compound	space group	theory	volume [A^3/atom]
Cs₂RbSbF₆	Fm3̄m	DFT-PBEsol	23